r²SCAN+rVV10 run on (001)-oriented silicon (2×1 surface, bare apart from the active site), loss peak (mostly the Si-H stretch of SiH bonded to Ge and two Si) in the infrared difference spectrum (after less before, reacting groups only, field normal to the surface, 20 cm-1 line width) of the step H* + Cl* → HCl(g) (at the two atoms of one dimer (Si-H and Ge-Cl)), 2.4 nm² per periodic cell (remark: the product may have lower forms) finished: harmonic wavenumber = 2182 cm-1
PBEsol at r²SCAN's lattice run on zinc-blende SiGe in F-43m, interstitial F next to interstitial H, an ordered alloy, charge 0, C3v symmetry, local vibrational mode: the highest of 5, mainly a stretch of Ge-H (remark: rough, as the stretch pulls hard on its neighbours) finished: harmonic wavenumber (64-site cell, one k-point) = 1929 cm-1
r²SCAN+rVV10 run on amorphous Al2O3 with 7.2 OH/nm², band of the bend of OH bonded to two Al (the highest in wavenumber of 6 such; one mode per cell), 1.1 nm² per periodic cell (remark: such values missed their lab check in r2SCAN+rVV10; one small patch, and a learned potential made the glass) finished: harmonic wavenumber = 1120 cm-1, harmonic wavenumber with D in place of H = 843 cm-1
r²SCAN+rVV10 run on β-Si3N4(0001) covered with NH2 (6.0 nm⁻²) and NH (6.0 nm⁻²), band of the scissor of NH2 bonded to Si (6 modes per cell) at the reacting site before the step N-MoF5* + N2H4 → N-MoF4(NHNH2)* + HF (earlier: MoF6 binds at N-H and loses F as HF; one surface proton had also moved), 1.5 nm² per periodic cell (remark: such values missed their lab check in r2SCAN+rVV10) finished: harmonic wavenumber (intensity-weighted mean) = 1550 cm-1, harmonic wavenumber with D in place of H = 1158 cm-1